PBEsol run on Ba₂AuCu (R3m, rhombohedral), +1.2% uniaxial strain parallel to [1-100] finished: volume = 36 Å³/atom
LDA run on AgGa3As2Te2 (P-4m2) finished: lowest optical phonon at the zone centre (negative if imaginary) = 27.43 cm⁻¹
PET-OMat-S (machine-learned potential) run on IrPt (I4₁/amd, tetragonal) finished: formation energy = 0.1 eV/atom
PBEsol run on Sr₂Ca₃Bi₂O₂ (P-4m2, tetragonal) finished: mean electron effective mass = 0.15 m_e
r2SCAN run on Pt₃S₂ (R32, rhombohedral) finished: formation energy = -0.1 eV/atom
HSE06 run on SrSn₂Te₃ (P-3m1, trigonal), with the lattice vectors of CaSn₂Te₃ finished: calculated smallest direct gap = 0.962 eV
PET-OMat-S (machine-learned potential) run on Ru₅Ni (P-6m2, hexagonal), external pressure of 10 GPa finished: volume = 13 Å³/atom
PBEsol run on Hf₂CrIn (P4/mmm, tetragonal), +0.8% uniaxial strain parallel to [100] finished: density of states within about 0.2 eV of the Fermi level = 0.717 states/eV per atom, mean Fermi velocity = 3.238 10⁵ m/s, energy relative to the unstrained cell = 0.475 meV/atom, uniaxial stress, positive in tension = 0.996 GPa
r2SCAN run on MgTiIr₂ (Fm-3m, cubic) finished: lattice constant a = 6.156 Å, density = 13.00 g/cm³, mean distance to the nearest neighbour = 2.666 Å
PBEsol run on Rh₅Sn (Cmmm, orthorhombic) (remark: doubtful: it relaxed to a cell whose proportions differ from the given one's by over 8%) finished: density of states within about 0.4 eV of the Fermi level = 1.182 states/eV per atom
r²SCAN+SOC run on SrZn₂ (I4₁/amd, tetragonal) finished: density of states within about 0.2 eV of the Fermi level = 0.703 states/eV per atom
QSGW run on B3 beryllium sulfide, biaxial ε∥ = -1.5%, (111) plane finished: calculated smallest direct gap = 7.623 eV
HSE06 run on CuPt-ordered InGaP2 (R3m) finished: calculated smallest direct gap = 1.516 eV; vs measured: band gap 1.85 eV (CuPt-ordered, 298 K, ordered alloy, smallest gap observed)
r2SCAN run on Mg₂Pb₃S₃Se₂ (R-3m, rhombohedral), biaxial ε∥ = +2%, (10-10) plane finished: volume = 25 Å³/atom
LDA run on TaAsO (P2₁/c, monoclinic) finished: calculated band gap = 0.0 eV
r²SCAN+D3(BJ) run on NaSr2LaSe4 (P2/m), -1.5% biaxial strain in the (001) plane, other dimensions held finished: mean electronic relative permittivity = 5.179, long-wavelength refractive index (mean over directions) = 2.276